Computed values

r2SCAN meta-GGA predicts that Sr2TiRuO6 (space group I4/m) (at 10 GPa) has an atomic volume of 11.4 Å³ per atom.

r2SCAN meta-GGA predicts that Zn3Hg3S5Se (space group P3m1, no. 156) has a formation energy from the elements of -0.56 eV/atom.